Cu₃Sn (space group No. 194), biaxially strained by +2% in the (0001) plane, cell otherwise fixed; HSE06 (remark: without LO-TO splitting); highest zone-center phonon 191 cm⁻¹